Simulation summary

compound; symmetry; case; method; remark; result
Zn2Pb2GeO8; C2/m; -; MACE-MPA-0+D3(BJ) (machine-learned potential); -; lowest optical phonon at the zone centre (negative if imaginary) 59.58 cm⁻¹
Ir4CoAl5 intermetallic; P4/mmm; +2.4% equibiaxial strain in (001), other strain components zero; SevenNet-0 (machine-learned potential); -; "energy relative to the unstrained cell 18.12 meV/atom; mean in-plane stress, positive in tension 8.619 GPa"
magnesium titanium carbide (MgTi2C); R-3m; -; SevenNet-0 (machine-learned potential); without LO-TO splitting; highest zone-center phonon frequency 507 cm⁻¹
PbTiAs2O8; C2/m; -; MACE-MPA-0 (machine-learned potential); -; volume 14.8 Å³ per atom
cobalt rhodium arsenide (CoRhAs2); Pmc21; -; PET-OMat-S (machine-learned potential); -; formation energy -0.37 eV per atom
Cr5B3; I4/mcm; +1.12% shear strain between [001] and [100]; PET-MAD-S 1.6 (machine-learned potential); -; "energy relative to the unstrained cell 0.702 meV/atom; shear stress 2.236 GPa"
BaSrAu3Al4As; Pmm2; -; r²SCAN; -; volume 22.0 Å³ per atom
C6H3I2NSe3; P-1; -; r²SCAN+D3(BJ); -; "density 3.529 g/cm³; mean distance to the nearest neighbour 1.484 Å; lattice constant a 7.254 Å; lattice constant b 8.120 Å; lattice constant c 9.996 Å; mean distance from the Se site to its first shell of neighbours 1.772 Å"